First-principles data

- Ga2NP (P-3m1, no. 164), at the lattice parameters of Al2NP: LDA (VWN) DOS near EF (about ±0.2 eV) 0.292 states/eV per atom, mean carrier speed at the Fermi energy 10.14 10⁵ m/s